{"compound": "SiO2 on (001)-oriented Si", "system": "Si dangling bond (backed by three Si, a model of the Pb1 centre) near the interface, 0.6 Å into the Si from interface 2, total charge 0, reaction: Si-H + NH3 → Si-NH2 + H2", "method": "r2SCAN", "remark": "one path at one site in one model; an end point may not be fully relaxed; the path dips below its start; not checked against measurements", "energy of the final state relative to the initial state [eV]": -0.73}
{"compound": "a Si dangling bond (backed by one Ge, one O and one Si) near the interface of HfO2/SiO2 on Si0.75Ge0.25(001) strained to Si", "system": "0.6 Å into the Si0.75Ge0.25 from interface 1, the upper (001) face of Si0.75Ge0.25 against SiO2, total charge -1, reaction: Si-H + H in a bond of the channel → bare Si + H2", "method": "r2SCAN", "remark": "one path at one site in one model; the bonds that change differ from those named; an end point may not be fully relaxed; the path dips below its end; the same calculation in HSE06 missed its lab check", "energy of the final state relative to the initial state [eV]": -0.99}
{"compound": "an O dangling bond (backed by one Si) near the interface of SiO2 on Si0.75Ge0.25(001) strained to Si", "system": "5.3 Å into the amorphous SiO2 from interface 1, total charge 0, reaction: O-H + H′2 → O-H′ + HH′", "method": "RPBE", "remark": "one path at one site in one model; the reactants have a lower arrangement; the products have a lower arrangement; the same calculation in HSE06 missed its lab check", "energy of the final state relative to the initial state [eV]": -0.18}
{"compound": "an N dangling bond (backed by three Ga) near the interface of Si3N4 on the polar faces of Al0.25Ga0.75N", "system": "0.9 Å into the Al0.25Ga0.75N from interface 2, the N face, (000-1), of Al0.25Ga0.75N against Si3N4, total charge 0, reaction: N-H + H′2 → N-H′ + HH′", "method": "r²SCAN+rVV10", "remark": "one path at one site in one model; an end point may not be fully relaxed; the path dips below its end; not checked against measurements", "energy of the final state relative to the initial state [eV]": 0.00}
{"compound": "near-interface Ge dangling bond (back bonds: 2 Ge, 1 O) in Al2O3 on Ge(001)", "system": "0.3 Å into the Ge from interface 2, the lower (001) face of Ge against Al2O3, total charge 0, reaction: Ge• + HF → Ge-F + H", "method": "r²SCAN+rVV10", "remark": "one path at one site in one model; the released atom ends up bonded, not free; the start was held apart, and is no minimum; not checked against measurements", "energy of the final state relative to the initial state [eV]": -0.23}
{"compound": "near-interface As dangling bond back-bonded to one Al, one Ga and one In in Al2O3/As-terminated In0.5Ga0.5As(001)", "system": "1.1 Å into the In0.5Ga0.5As from interface 1, the upper As-terminated (001) face of In0.5Ga0.5As against Al2O3, total charge 0, reaction: among the atoms of As• + HF, a step that breaks F-H and forms As-H", "method": "HISS", "remark": "one path at one site in one model; not checked against measurements", "energy of the final state relative to the initial state [eV]": -0.81}
{"compound": "regular Si-O bond near the interface of SiO2 on the polar faces of GaN", "system": "1.3 Å into the amorphous SiO2 from interface 1, the Ga face, (0001), of GaN against SiO2, total charge 0, reaction: Si-O + H2O → Si-OH + H-O", "method": "r2SCAN", "remark": "one path at one site in one model; an end point may not be fully relaxed; the products have a lower arrangement; not checked against measurements", "energy of the final state relative to the initial state [eV]": 0.25}
{"compound": "oxygen vacancy near the a-HfO2/a-InGa3Zn2O8 interface", "system": "1.7 Å into the amorphous InGa3Zn2O8 from interface 2, total charge +1, reaction: H in the O vacancy → the vacancy + H on a nearby anion", "method": "HSE06", "remark": "one path at one site in one model; not checked against measurements", "energy of the final state relative to the initial state [eV]": -0.35}
{"compound": "an O vacancy near the interface of Si4O5N2 on Si(001)", "system": "0.8 Å into the amorphous Si4O5N2 from interface 1, total charge 0, reaction: among the atoms of Si-Si + H2, a step that breaks H-H and forms Si-H and Si-H", "method": "HISS", "remark": "one path at one site in one model; not checked against measurements", "energy of the final state relative to the initial state [eV]": -2.50}